{"formula": "MgAg2SiS4", "sg": "Fmm2", "xc": "r²SCAN", "median ħω of optical transitions [eV]": 6.689}
{"formula": "RhCoNiAl", "sg": "I-4m2, #119", "case": "neutral vacant Ni site (VNi), 32 atoms per supercell", "xc": "r2SCAN+rVV10", "density of states within about 0.4 eV of the Fermi energy [states/eV per atom]": 0.695, "electron spin polarization in an energy window around E_F [%]": -51.83, "highest spin magnetic moment among all atomic sites [μ_B]": 1.855}
{"formula": "Ca2PtPdSn4", "sg": "Amm2", "case": "neutral Pd vacancy, 32-atom cell, from the pure elements", "xc": "MS-PBEl", "remark": "doubtful: it includes the strain energy of another functional's geometry", "E_form [eV]": 2.04}
{"formula": "PuOF", "sg": "P4/nmm, #129", "case": "Cl at the O position (ClO), substitution level 1/8", "xc": "MS-B86bl", "M_tot per cell [μ_B]": 41, "highest spin magnetic moment among all atomic sites [μ_B]": 5.169}
{"formula": "CaZrCu2", "sg": "P4/mmm, #123", "case": "Sc at the Zr position (ScZr), substitution level 1/8", "xc": "PBEsol", "substitution energy [eV]": -0.44}
{"formula": "(10-10)-oriented AuCu2Sn3 surface", "sg": "P-3m1, #164", "case": "7.3 Å thick layer", "xc": "HSE12s", "work function [eV]": 4.25}
{"formula": "(010)-oriented BaCu2Al surface", "sg": "Pmmn, #59", "case": "10.4 Å thick layer", "xc": "TM", "work function [eV]": 3.32}
{"formula": "ordered CoGa0.25Al0.75", "sg": "Pmmm, #47", "xc": "PET-OMat-S (machine-learned potential)", "V/N [Å³ per atom]": 11.7}
{"formula": "Hf2Ta3Si4", "sg": "P21/c", "case": "(010) surface, 10.2 Å film", "xc": "r2SCAN+SOC", "remark": "doubtful: it includes the strain energy of another functional's geometry", "surface energy [J/m2]": 2.65}
{"formula": "TiSn2PtS8", "sg": "P2/m, #10", "case": "neutral interstitial Pt (Pt_i), supercell size: 24 atoms, reference: pure elements", "xc": "LDA", "remark": "doubtful: it relaxed to a cell whose proportions differ from the given one's by over 8%", "E_form [eV]": 0.57}
{"formula": "(110)-oriented Ba2Ca3Ag2 surface", "sg": "C2/m, #12", "case": "4.2 Å thick layer", "xc": "PBEsol", "surface energy [J/m2]": 0.55}
{"formula": "BeZnTeS", "sg": "Cm, #8", "xc": "r²SCAN", "average electron effective mass [m_0]": 0.40}
{"formula": "Cu3Au-type TiIr3", "xc": "r2SCAN-L", "density of states within about 0.4 eV of the Fermi energy [states/eV per atom]": 0.742}
{"formula": "(010)-oriented Ag2HgSiSe3Te surface", "sg": "Cm, #8", "case": "16.7 Å thick layer", "xc": "r²SCAN", "surface energy [J/m2]": 0.25}
{"formula": "Ta2NbWC3", "sg": "R3m", "case": "neutral Ta-on-W antisite, 28-atom cell, from the pure elements", "xc": "r²SCAN", "E_form [eV]": -1.16}
{"formula": "(110)-oriented PdAgZnIn surface", "sg": "F-43m, #216", "case": "4.5 Å thick layer", "xc": "r²SCAN", "density of states within about 0.2 eV of the Fermi energy [states/eV per atom]": 0.458}